First-principles data

[GGA-PBEsol] hexagonal Cr2WMoN4 (space group P-6m2): lowest zone-center optical phonon frequency (negative if imaginary) = 118.3 cm-1
[GGA-PBEsol] Sc2BiSe (space group R-3m): lowest zone-center optical phonon frequency (negative if imaginary) = 118.8 cm-1
[Stillinger-Weber (force field)] trigonal HgZnSeTe (space group P3m1): lowest zone-center optical phonon frequency (negative if imaginary) = 33.61 cm-1
[GGA-PBEsol] tetragonal Y2Pt2Sn (space group P4/mbm): lowest zone-center optical phonon frequency (negative if imaginary) = 48.00 cm-1
[GGA-PBEsol] monoclinic ScIrO4 (space group P2_1/c): lowest zone-center optical phonon frequency (negative if imaginary) = 88.48 cm-1
[SevenNet-l3i5 (machine-learned potential)] ZrRhZnIn (space group F-43m): lowest zone-center optical phonon frequency (negative if imaginary) = 85.19 cm-1
[PET-OMat-S (machine-learned potential)] hexagonal TaMoSi (space group P-62m): lowest zone-center optical phonon frequency (negative if imaginary) = 82.28 cm-1
[PET-OMat-S (machine-learned potential)] Ti5Pd (space group P4/mmm): lowest zone-center optical phonon frequency (negative if imaginary) = 85.20 cm-1
[SevenNet-0 (machine-learned potential)] tetragonal Ba2TaO4 (space group I4/mmm): lowest zone-center optical phonon frequency (negative if imaginary) = 76.23 cm-1
[GGA-PBEsol] tetragonal CaSiN2 (space group I-42d): lowest zone-center optical phonon frequency (negative if imaginary) = 157.4 cm-1
[SevenNet-0 (machine-learned potential)] monoclinic Zr3NbBi (space group C2/m) (remark: doubtful: it relaxed to a cell whose proportions differ from the given one's by over 8%): lowest zone-center optical phonon frequency (negative if imaginary) = 38.38 cm-1
[PET-OMat-S+D3(BJ) (machine-learned potential)] monoclinic BiSb3S2Te4 (space group Pm): lowest zone-center optical phonon frequency (negative if imaginary) = 39.35 cm-1